When TaWMo3 [I4mm, tetragonal] is calculated with SevenNet-0 (machine-learned potential), the c44 is 14.81 GPa, the Poisson's ratio (Hill) is 0.451, the longitudinal wave speed cL in a polycrystal is 4.505 km/s, the transverse acoustic velocity vT in polycrystalline form is 1.342 km/s and the Debye temperature (elastic) is 179.2 K.